PBEsol predicts that ordered Hf0.5Zr0.5O2 (I4_1/a) (biaxially strained by +1% in the (001) plane) has a calculated VBM–CBM gap of 4.0 eV.
PBEsol gives Br6Rb2U (Fm-3m) (biaxially strained by +1.5% in the (001) plane) an average volume per atom of 36 Å³/atom.